F3 K1 Sn1 [P-1] by HSE06 hybrid DFT → calculated direct band gap 4.24 eV, calculated electronic band gap Eg with SOC included 4.14 eV
As2 O6 Sn1 Tl2 [P-3m1] by HSE06 hybrid DFT → calculated direct band gap 3.44 eV
aragonite CaCO3 by HSE06 hybrid DFT → calculated direct band gap 6.23 eV
SiB4O8 [I-4] by HSE06 hybrid DFT → calculated direct band gap 7.67 eV, ρ_calc 1.38 g/cm^3, signed distance to the hull of all other phases (positive above) 21 meV per atom